Simulation summary

Q: What does RPA@PBEsol//r2SCAN+rVV10 give for CO adsorbed on amorphous SiO2 with 4.1 OH per nm² (coverage 0.69 per nm², intact) (remark: the same calculation in CCSD(T)-corrected RPA+rSE missed its lab check; one small patch, and a learned potential made the glass; the surface is metastable, as it has a lower form)?
A: The E_ads (negative for stable adsorption) is -0.22 eV.